[r2SCAN meta-GGA] AlWGe(2-1-11) slab in #153: work function = 4.49 eV
[r2SCAN meta-GGA] Pd5B2 in C2/c, (310) surface: work function = 4.88 eV